Computed values

* tetragonal CuIr4Y2Ge3 in P-4m2, no. 115: r2SCAN meta-GGA electronic density of states at the Fermi level N(E_F) 0.51 per eV per atom